Q: What does rev-vdW-DF2 give for an antiparallel bilayer of H-WTe2 on ZrS2 in AbC CbC stacking (sites lettered from the bottom, anions in capitals, strained to a common lattice) (remark: not checked against measurements; rough, as the gap is nearly or fully closed; sensitive to the choice of valence shells)?
A: The energy relative to AbC AcA stacking is 91.09 meV per unit cell and the vertical separation between the closest atomic planes of neighboring layers is 3.712 Å.